Simulation summary

HgBe3S3Se (space group P3m1) was studied in r2SCAN meta-GGA, where its calculated minimum vertical band gap equals 0.582 eV. Within HSE06 hybrid DFT, ordered CdTe0.5Se0.5 (space group P-4m2) (-4.5% (001) biaxial strain, out-of-plane dimension fixed) is found to have a calculated minimum vertical band gap of 1.407 eV. Within GW (G0W0 from PBE), wurtzite beryllium selenide (biaxially strained by -3% in the (0001) plane) is found to have a calculated minimum vertical band gap of 5.260 eV. Experiment gives unstrained BeSe (zincblende, F-43m) a smallest direct gap of 5.5 eV (direct gap at zone centre). Ag2 In1 O4 Sc1 (space group P-3m1) (+2% (0001) biaxial strain, out-of-plane dimension fixed) was studied in r²SCAN+rVV10, where its calculated minimum vertical band gap equals 1.948 eV. Within HSE06@PBE, a 2D slab of S1 Se1 W1 (+3.2% in-plane biaxial strain) is found to have a calculated minimum vertical band gap of 1.788 eV. lonsdaleite elemental silicon was studied in r2SCAN meta-GGA, where its calculated minimum vertical band gap equals 1.384 eV. In the lab, Si (Fd-3m) shows a smallest direct gap of 3.4 eV (298 K, at Γ). Within HSE06 hybrid DFT, Ag1 Br4 Cu3 (space group P-43m) is found to have a calculated minimum vertical band gap of 2.063 eV. lanthanum yttriate (space group P3m1) (+2% uniaxial deformation along [11-20]) was studied in DFT (PBEsol), where its calculated minimum vertical band gap equals 4.317 eV.